Relaxed structures from a DFT study of these cases:
- an O vacancy with added N near the interface of SiO2 on Si0.75Ge0.25(001) strained to Si
- an O vacancy near the interface of SiO2 on Si0.75Ge0.25(001) strained to Si

They can include metastable forms and reference structures, such as a clean host or a free molecule. Learned potentials proposed many of the starting structures, and made any amorphous part.

A periodic cell (Ge20H6NO68Si113, net moment 1 μB), relaxed in HSE06:
208
Lattice="10.8886 0 0 0 10.8886 0 0.5327 0.1803 30.2467" pbc="T T T"
O 2.829 8.189 0.18
O 8.331 2.71 0.278
Si 4.416 4.123 0.643
Si 1.672 7.094 0.614
Si 3.947 9.313 0.65
Si 1.29 1.272 0.721
Si 7.255 1.563 0.777
Si 7.469 7.377 0.786
Si 9.159 9.105 0.763
Si 9.447 3.776 0.861
Si 2.83 5.417 1.863
Si 2.826 0.027 1.984
Si 8.328 5.52 1.99
Si 0.106 8.196 1.978
Si 5.593 8.199 1.958
Si 5.685 2.766 2.059
Si 8.299 10.848 2.106
Si 0.058 2.601 2.189
Si 4.217 1.4 3.328
Si 1.515 4.066 3.323
Si 4.215 6.775 3.272
Si 7.003 4.144 3.405
Si 9.709 6.804 3.386
Si 1.476 9.543 3.355
Si 6.862 9.547 3.416
Si 9.62 1.274 3.527
Si 2.885 2.756 4.714
Si 2.879 8.168 4.661
Si 8.306 8.184 4.714
Si 8.317 2.752 4.782
Ge 0.15 5.405 4.763
Ge 5.54 5.441 4.751
Ge 0.129 10.813 4.847
Ge 5.513 10.909 4.79
Ge 1.543 6.83 6.134
Ge 6.952 6.835 6.147
Si 4.16 9.497 6.141
Ge 1.527 1.391 6.151
Ge 6.936 1.406 6.177
Si 4.197 4.072 6.162
Si 9.669 4.055 6.178
Si 9.614 9.471 6.195
Si 2.875 5.442 7.54
Si 8.311 5.423 7.518
Si 11.008 8.149 7.533
Si 5.548 8.19 7.524
Si 2.85 10.868 7.53
Si 8.297 10.881 7.544
Si 11.019 2.721 7.554
Si 5.554 2.752 7.552
Si 4.189 1.374 8.868
Si 9.642 1.366 8.909
Si 1.519 4.064 8.886
Si 6.959 4.078 8.896
Si 4.207 6.829 8.903
Si 9.654 6.785 8.878
Si 1.481 9.512 8.883
Si 6.919 9.528 8.887
Si 8.296 8.158 10.21
Si 2.886 2.736 10.258
Si 8.307 2.737 10.286
Ge 5.576 5.435 10.278
Ge 11.008 5.397 10.262
Si 2.85 8.196 10.266
Ge 5.529 10.9 10.263
Ge 10.996 10.859 10.289
Si 9.594 9.468 11.634
Ge 1.536 1.374 11.67
Ge 6.898 1.404 11.694
Si 4.224 4.061 11.678
Si 9.663 4.054 11.695
Ge 1.512 6.79 11.664
Ge 6.973 6.83 11.686
Si 4.162 9.559 11.674
Si 11.044 2.715 13.049
Si 2.916 5.426 13.045
Si 10.931 8.105 12.993
Si 5.55 8.23 12.991
Si 8.226 10.81 12.983
Si 5.539 2.77 13.141
Si 8.336 5.424 13.068
Si 2.858 10.903 13.116
Si 9.609 1.28 14.243
Si 1.42 9.434 14.292
Si 1.559 4.077 14.399
Si 4.247 6.882 14.361
Si 6.867 9.522 14.424
Si 4.19 1.411 14.54
Si 6.99 4.113 14.47
Si 9.631 6.796 14.47
Si 10.883 10.725 15.572
Si 8.383 2.649 15.685
Si 2.788 8.154 15.676
Ge 11.089 5.435 15.785
Ge 5.785 5.733 15.783
Si 8.232 8.176 15.784
Si 3.029 2.973 15.909
Ge 5.568 10.913 15.904
O 1.043 0.844 16.318
Si 10.1 3.623 16.941
Si 7.3 1.164 17.134
Si 4.207 4.606 17.119
Si 1.813 6.585 17.135
Si 3.945 9.593 17.08
Si 9.383 9.722 17.07
Si 0.824 2.002 17.427
O 2.349 2.574 17.394
Ge 6.917 7.135 17.514
N 3.037 5.613 17.642
O 8.361 10.894 17.587
H 3.022 10.52 17.787
O 5.15 3.924 18.25
H 9.661 4 18.295
O 1.038 7.314 18.369
O 9.902 8.98 18.429
O 6.883 1.976 18.483
Si 5.316 8.55 18.615
O 11.211 1.266 18.775
Si 6.384 3.378 19.108
O 7.607 4.447 19.185
O 9.587 6.432 19.211
Si 10.599 7.709 19.162
Si 8.023 6.009 19.404
O 5.909 9.857 19.435
O 4.769 7.537 19.785
Si 10.924 1.279 20.359
O 5.838 3.124 20.589
O 11.034 8.182 20.644
O 9.337 1.22 20.727
O 0.669 2.643 20.909
Si 5.635 10.429 20.931
O 4.645 0.81 20.995
O 7.737 6.327 20.98
O 0.7 10.815 20.967
O 3.257 2.995 21.238
Si 4.575 7.696 21.388
Si 4.712 2.362 21.45
O 7.041 10.916 21.528
O 1.596 4.997 21.649
Si 10.93 9.477 21.601
O 3.053 7.296 21.744
Si 8.588 0.283 21.828
Si 1.787 3.379 21.799
O 4.937 9.23 21.776
O 9.352 9.749 21.853
O 5.539 6.72 22.23
Si 7.024 6.13 22.425
Si 2.332 6.106 22.564
O 6.973 4.574 22.886
O 5.212 2.54 22.98
O 0.775 9.195 23.001
O 8.708 0.979 23.272
O 1.533 2.846 23.298
O 3.468 5.28 23.365
O 7.746 6.97 23.606
O 1.336 6.732 23.661
Si 6.191 3.509 23.832
H 1.968 3.263 24.046
Si 0.671 8.105 24.182
O 10.034 7.79 24.522
Si 8.079 1.222 24.728
O 7.19 2.57 24.68
O 5.316 4.351 24.902
Si 3.911 5.131 24.897
Si 8.601 7.242 24.951
O 7.186 10.816 25.165
O 1.391 8.671 25.491
O 2.731 4.229 25.555
O 4.055 6.578 25.581
O 9.318 1.464 25.738
O 8.751 5.843 25.766
O 7.95 8.383 25.908
O 5.439 8.838 25.969
H 2.849 10.635 26.128
Si 6.88 9.571 26.163
O 0.759 2.695 26.403
Si 4.543 7.671 26.668
Si 2.153 9.464 26.671
Si 10.151 2.246 26.87
Si 2.03 3.579 26.856
O 9.361 3.624 27.219
Si 8.979 5.204 27.234
O 3.245 8.413 27.291
O 3.123 2.642 27.579
O 5.304 4.163 27.668
O 6.915 10.2 27.662
O 1.619 4.784 27.836
O 5.396 6.845 27.781
O 1.083 9.965 27.779
O 5.363 1.461 28.003
O 10.185 6.035 27.954
O 10.335 1.187 28.089
O 7.606 5.381 28.059
Si 4.569 2.841 28.264
Si 6.027 5.46 28.341
Si 6.154 0.247 28.739
Si 0.581 5.537 28.81
Si 11.019 10.779 28.798
O 9.925 9.758 29.432
O 1.393 6.731 29.533
H 7.724 7.316 29.6
O 5.115 10.208 29.566
O 7.224 0.948 29.716
O 4.408 3.15 29.846
O 10.918 4.472 29.88
O 5.778 5.375 29.946
H 2.382 2.404 30.009
O 0.963 0.37 30.091

A periodic cell (Ge20H6NO68Si113, net moment 1 μB), relaxed in HSE06:
208
Lattice="10.8886 0 0 0 10.8886 0 0.5327 0.1803 30.2467" pbc="T T T"
O 2.841 8.207 0.172
O 8.346 2.729 0.27
Si 4.435 4.128 0.641
Si 1.682 7.112 0.6
Si 1.31 1.28 0.709
Si 3.956 9.328 0.655
Si 7.277 1.576 0.767
Si 7.489 7.393 0.788
Si 9.18 9.117 0.772
Si 9.458 3.797 0.857
Si 2.85 5.437 1.844
Si 2.848 0.051 1.985
Si 8.352 5.542 1.993
Si 0.134 8.218 1.978
Si 5.614 8.222 1.955
Si 5.716 2.784 2.053
Si 8.328 10.872 2.101
Si 0.084 2.622 2.172
Si 4.249 1.425 3.319
Si 1.543 4.092 3.307
Si 4.236 6.795 3.26
Si 7.03 4.165 3.402
Si 9.739 6.828 3.381
Si 1.503 9.569 3.355
Si 6.89 9.574 3.407
Si 9.651 1.302 3.52
Si 2.929 2.798 4.696
Ge 5.571 5.471 4.738
Si 2.915 8.199 4.654
Si 8.343 8.22 4.702
Ge 5.552 0.054 4.78
Si 8.357 2.785 4.777
Ge 0.191 5.437 4.751
Ge 0.168 10.853 4.844
Ge 1.58 1.441 6.129
Ge 1.581 6.863 6.127
Ge 6.987 6.869 6.124
Si 4.203 9.533 6.129
Ge 6.978 1.438 6.168
Si 4.239 4.107 6.159
Si 9.714 4.093 6.166
Si 9.652 9.508 6.187
Si 0.196 2.775 7.534
Si 5.609 2.791 7.546
Si 2.925 5.487 7.534
Si 8.357 5.472 7.494
Si 0.164 8.193 7.523
Si 5.6 8.231 7.505
Si 2.907 10.925 7.507
Si 8.346 10.923 7.537
Si 1.533 9.58 8.849
Si 4.252 1.411 8.866
Si 9.718 1.415 8.874
Si 1.571 4.119 8.886
Si 7.026 4.121 8.876
Si 9.688 6.834 8.863
Si 4.257 6.886 8.888
Si 6.973 9.561 8.875
Si 2.945 2.778 10.245
Si 8.416 2.798 10.249
Ge 5.64 5.486 10.24
Ge 11.053 5.469 10.249
Si 8.354 8.213 10.217
Si 2.912 8.294 10.23
Ge 5.602 10.931 10.261
Ge 11.05 10.909 10.271
Ge 7.047 1.424 11.623
Si 4.295 4.117 11.634
Ge 1.525 6.939 11.603
Si 9.658 9.536 11.641
Ge 1.593 1.412 11.655
Si 9.749 4.109 11.701
Ge 7.021 6.874 11.672
Si 4.219 9.614 11.69
Si 2.942 5.562 12.888
Si 5.699 2.797 13.002
Si 10.999 8.233 13.042
Si 5.601 8.26 12.998
Si 8.336 10.878 13.023
Si 2.918 0.088 13.133
Si 0.254 2.767 13.058
Si 8.401 5.483 13.052
Si 9.739 1.34 14.32
Si 1.715 4.198 14.286
Si 4.252 6.883 14.31
Si 4.346 1.521 14.418
Si 7.063 4.128 14.401
Si 1.486 9.547 14.412
Si 6.928 9.556 14.406
Si 9.659 6.89 14.461
Si 3.588 3.456 15.529
Si 8.438 2.709 15.693
Ge 5.433 5.337 15.685
Ge 11.129 5.437 15.667
Si 2.838 8.136 15.7
Si 8.185 8.16 15.833
Ge 5.583 10.949 15.83
Si 11.024 10.89 15.774
O 1.164 1.062 16.541
Si 10.137 3.722 16.968
Si 7.257 1.22 17.08
Si 3.972 9.644 17.067
Si 9.347 9.782 17.13
Si 1.756 6.599 17.183
Ge 6.678 6.966 17.405
O 8.299 10.956 17.578
Si 0.822 2.149 17.711
H 3.005 10.573 17.707
Si 3.264 3.873 17.76
N 2.693 5.427 17.807
H 9.608 4.257 18.232
O 0.824 7.393 18.249
O 2.194 2.76 18.346
O 6.671 1.998 18.38
O 4.736 3.791 18.464
O 9.742 9.044 18.535
Si 5.251 8.51 18.617
O 10.914 1.284 18.83
Si 6.128 3.32 19.126
O 7.324 4.425 19.123
O 9.386 6.442 19.125
Si 10.42 7.701 19.146
Si 7.826 5.97 19.343
O 5.908 9.736 19.516
O 4.607 7.493 19.739
Si 10.757 1.185 20.425
O 5.77 2.975 20.647
O 10.908 8.057 20.645
O 9.181 1.107 20.814
O 7.639 6.252 20.946
O 0.566 10.694 20.928
O 0.556 2.49 21.046
Si 5.561 10.296 21.006
O 4.577 0.684 21.058
O 3.177 2.856 21.328
Si 4.444 7.584 21.353
Si 4.641 2.232 21.524
Si 10.837 9.358 21.603
O 1.502 4.848 21.716
O 2.929 7.158 21.706
O 6.937 10.758 21.691
O 4.804 9.101 21.798
Si 8.491 0.151 21.928
Si 1.703 3.232 21.891
O 9.271 9.625 21.926
O 5.429 6.598 22.159
Si 6.925 6.048 22.39
Si 2.245 5.988 22.584
O 6.902 4.493 22.855
O 5.163 2.437 23.044
O 0.751 9.088 22.969
O 8.685 0.872 23.348
O 1.487 2.729 23.406
O 3.419 5.208 23.373
O 7.615 6.898 23.59
O 1.272 6.634 23.692
Si 6.151 3.445 23.842
H 1.944 3.168 24.128
Si 0.593 8.018 24.166
O 9.933 7.732 24.421
O 7.182 2.546 24.694
Si 8.054 1.19 24.785
O 5.291 4.312 24.904
Si 3.888 5.093 24.899
Si 8.514 7.192 24.904
O 7.135 10.808 25.225
O 1.255 8.588 25.507
O 2.717 4.201 25.58
O 4.046 6.552 25.556
O 8.715 5.811 25.741
O 9.293 1.448 25.789
O 7.891 8.341 25.874
O 5.389 8.833 25.995
H 2.779 10.543 26.009
Si 6.843 9.537 26.187
O 0.747 2.69 26.448
Si 2.081 9.41 26.625
Si 4.497 7.646 26.66
Si 10.134 2.246 26.904
Si 2.027 3.566 26.89
O 9.341 3.626 27.235
Si 8.968 5.208 27.221
O 3.174 8.366 27.255
O 3.13 2.631 27.604
O 5.316 4.153 27.667
O 6.916 10.149 27.694
O 5.352 6.83 27.778
O 1.066 9.981 27.751
O 1.635 4.788 27.857
O 10.193 6.04 27.913
O 5.388 1.455 27.992
O 10.323 1.198 28.132
O 7.602 5.415 28.052
Si 4.587 2.83 28.268
Si 6.021 5.462 28.334
Si 6.169 0.242 28.743
Si 0.581 5.56 28.797
Si 11.027 10.782 28.802
O 9.942 9.756 29.439
O 1.385 6.761 29.522
H 7.751 7.329 29.601
O 5.113 10.231 29.574
O 7.244 0.951 29.711
O 4.441 3.139 29.852
O 10.909 4.506 29.871
O 5.788 5.381 29.94
H 2.395 2.41 29.99
O 0.998 0.361 30.083
